Calculations on MgRu2Sn (space group P4/mmm, #123) with r²SCAN yield an absorption of a small sphere in water (400 to 700 nm) of 17 μm²/μm³ and an absorption of a small sphere in water (700 to 1350 nm) of 11 μm²/μm³. With r²SCAN+rVV10, we obtain for AsPaTe (space group I4/mmm, #139) a largest spin moment within a sphere of 0.45 μB. With r²SCAN, we obtain for Mo4Rh5V (space group Pmmm, #47) an absorption of a small sphere in water (400 to 700 nm) of 7.2 μm²/μm³ and an absorption of a small sphere in water (700 to 1350 nm) of 2.9 μm²/μm³. Calculations on MnS6Te2 (space group C2/m, #12) with r²SCAN+rVV10 yield an energy of formation of -0.2 eV/atom. With r²SCAN, we obtain for Ba3O5Rh (space group P4/mbm, #127) an electron density of states mass of 2.8 m_e, an effective density of conduction states at 300 K of 1.2e+20 per cm³, a distance to the next conduction band of its spin of 0.00 eV, a distance to the conduction bottom of the other spin of 3.07 eV, a hole mass of 1.5 m_e and a hole density of states mass of 4.6 m_e. With r²SCAN, we obtain for RbS2IO8 (space group C2/m) a gap slope with pressure of -10.6 meV/GPa, a calculated gap slope with log volume of 0.11 eV, a calculated least direct gap slope with log volume of 0.33 eV and a hydrostatic bulk modulus of 9.9 GPa. Calculations on Al4Au3CuY2 (space group P-4m2, #115) with r²SCAN yield a states at Fermi level with spin-orbit coupling of 0.41 per eV per atom. With r²SCAN+rVV10, we obtain for CsTl2VBr8 (space group P2/m) an energy of formation of -1.0 eV/atom. Calculations on CaIr4Sr (space group F-43m, #216) with r²SCAN yield an interband ε2 (3 eV) of 12 and an interband ε2 (5 eV) of 5.7. Calculations on AuPdSb2Sr2 (space group P-6m2, #187) with r²SCAN+rVV10 yield an electrons per atom (filled shells, Sb 5p) of 4.3 and a band centre from the Fermi level (filled shells, Sb 5p) of -2.24 eV. Calculations on BaPdRhSb2 (space group P4/nmm, #129) with r²SCAN yield a mean Bader charge (Ba) of 1.30 e, a mean Bader charge (Rh) of -0.59 e, a mean Bader charge (Pd) of -0.67 e and a mean Bader charge (Sb) of -0.02 e. With r²SCAN, we obtain for MoW3 (space group Cmcm, #63) an interband ε2 (3 eV) of 22 and an interband ε2 (5 eV) of 23. With HSE06, we obtain for CdF8Pb2Sr (space group Pmmm, #47) a calculated least direct gap of 5.11 eV, a calculated band gap with spin-orbit coupling of 4.86 eV and a calculated least direct gap with spin-orbit coupling of 4.90 eV. With r²SCAN, we obtain for YScMgRu (space group P4mm) a calculated band gap of 0.0 eV. Calculations on BaF6KTi (space group C2/c, #15) with r²SCAN+U yield a net moment of 0.1 μB/atom. Calculations on InKO6Te2 (space group Pnma, #62) with HSE06 yield a calculated least direct gap of 4.11 eV, a calculated band gap with spin-orbit coupling of 4.10 eV and a calculated least direct gap with spin-orbit coupling of 4.10 eV.